Calculated properties

With PET-OMAD-S (machine-learned potential), we obtain for AlW4Mo5 (P4/mmm) a formation energy of -0.02 eV/atom.

Calculations on rhombohedral CdHg3S2Te2 (R3m) with SevenNet-0 (machine-learned potential) yield a formation energy of -0.21 eV/atom.

Calculations on monoclinic Ag2ZnSnSeTe3 (Cm) with DFT (r2SCAN) yield a formation energy of -0.29 eV/atom.

Calculations on orthorhombic Hg5ZnSe5Te (Pmm2) with DFT (LDA) yield a formation energy of -0.24 eV/atom.

With DFT (r2SCAN), we obtain for tetragonal AgGa4AlSe8 (P-42m) a formation energy of -0.70 eV/atom.

With OFR2, we obtain for orthorhombic NbSnSi6C4Ge4 (Amm2) (remark: doubtful: it includes the strain energy of another functional's geometry) a formation energy of 0.30 eV/atom.

With DFT (LDA), we obtain for monoclinic Ba5BiPO2 (Cm) (remark: doubtful: it includes the strain energy of another functional's geometry) a formation energy of -1.75 eV/atom.

Calculations on orthorhombic MgY2Ag (Amm2) with rSCAN (remark: doubtful: it includes the strain energy of another functional's geometry) yield a formation energy of -0.13 eV/atom.

With LAK, we obtain for CsIBr6 (P-1) (remark: doubtful: it includes the strain energy of another functional's geometry) a formation energy of -0.80 eV/atom.

With PET-OMAD-S (machine-learned potential), we obtain for Ta5Cd2C3 (R-3m) a formation energy of -0.44 eV/atom.

With DFT-PBEsol, we obtain for CoAgCuAl (Pmmm) a formation energy of -0.06 eV/atom.

Calculations on In2ZrC (P63/mmc) with DFT (r2SCAN) yield a formation energy of 0.62 eV/atom.

With DFT-PBEsol, we obtain for Cu2GeSeS2 (Cc) a formation energy of -0.31 eV/atom.

With DFT-PBEsol, we obtain for tetragonal AgHgCdSiS4 (I-4) a formation energy of -0.32 eV/atom.

With DFT-PBEsol, we obtain for rhombohedral NaFeO3 (R-3) a formation energy of -1.40 eV/atom.

With PBEsol+D3(BJ), we obtain for rhombohedral HgMgS2 (R3m) a formation energy of -0.88 eV/atom.

With PET-OMAD-S (machine-learned potential), we obtain for Ag2GeSSe2 (Cmc21) a formation energy of -0.17 eV/atom.

Calculations on tetragonal MgBeSe2 (I-42d) with DFT (LDA) (remark: doubtful: it includes the strain energy of another functional's geometry) yield a formation energy of -0.99 eV/atom.

When NbS2 (phase not stated) is measured, the formation enthalpy is -356 kJ/mol (298.15 K). With rMS-RPBEl, we obtain for 1T-NbS2 (P-3m1) (remark: doubtful: it includes the strain energy of another functional's geometry) a formation energy of -0.89 eV/atom.

With hybrid DFT (HSE06), we obtain for orthorhombic Hg2Cd3S3Se2 (Imm2) a formation energy of -0.54 eV/atom.

With DFT-PBEsol, we obtain for tetragonal NbIr2Co (P4/mmm) a formation energy of -0.49 eV/atom.

With RPA@r2SCAN, we obtain for monoclinic Ti5In2 (C2/m) a formation energy of -0.16 eV/atom.

Calculations on triclinic Rb2Sb2TeSe3 (P1) with DFT (r2SCAN) yield a formation energy of -0.76 eV/atom.

Calculations on Hf2TaSe6 (C2/m) with HSE06+D3(BJ) (remark: doubtful: it includes the strain energy of another functional's geometry) yield a formation energy of -1.27 eV/atom.